Task: estimate the r2SCAN result for gamma-MoNi₃.
Answer: phonon energy below which half of the resistivity at 77 K lies 20 meV

Task: estimate the r2SCAN result for lanthanum selenide (La₃Se₄) (I4̄3d).
Answer: phonon energy below which half of the resistivity at 77 K lies 8.8 meV

Q: What does r2SCAN give for NbFeP (Pnma)?
A: The phonon energy below which half of the resistivity at 77 K lies is 20 meV.

Task: estimate the r2SCAN result for tetragonal hafnium dihydride.
Answer: phonon energy below which half of the resistivity at 77 K lies 10 meV

Task: estimate the r2SCAN result for antifluorite dirhodium phosphide.
Answer: phonon energy below which half of the resistivity at 77 K lies 16 meV

Task: estimate the PBEsol + SOC result for the Li-La-Sn compound LiLaSn₂ (Cmcm).
Answer: phonon energy below which half of the resistivity at 77 K lies 8.4 meV

Q: What does r2SCAN give for MgPd2Sb (Fm-3m)?
A: The phonon energy below which half of the resistivity at 77 K lies is 5.7 meV.

Q: What does r2SCAN give for La₈As₄Se₃S (R3̄m)?
A: The phonon energy below which half of the resistivity at 77 K lies is 14 meV.

Q: What does r2SCAN give for hafnium titanium nitride (HfTiN₂) (I4₁/amd)?
A: The phonon energy below which half of the resistivity at 77 K lies is 16 meV.

Task: estimate the PBEsol + SOC result for half-Heusler MgPdSb (F-43m).
Answer: phonon energy below which half of the resistivity at 77 K lies 12 meV

Task: estimate the r2SCAN result for the Mg-Pd-In compound Mg₂PdIn (P4/mmm).
Answer: phonon energy below which half of the resistivity at 77 K lies 9.7 meV

Q: What does r2SCAN give for Sc₄As₃S (Cmmm)?
A: The phonon energy below which half of the resistivity at 77 K lies is 22 meV.

Task: estimate the r2SCAN result for the Ca-Mg-Au compound CaMg₂Au (Cmcm).
Answer: phonon energy below which half of the resistivity at 77 K lies 8.6 meV

Task: estimate the r2SCAN result for the Ca-Pd-In compound CaPdIn₄ (Cmcm).
Answer: phonon energy below which half of the resistivity at 77 K lies 8.2 meV

Q: What does r2SCAN give for SrMg2Ag (Cmcm)?
A: The phonon energy below which half of the resistivity at 77 K lies is 10 meV.

Q: What does PBEsol + SOC give for ZrTaN (P4/nmm)?
A: The phonon energy below which half of the resistivity at 77 K lies is 18 meV.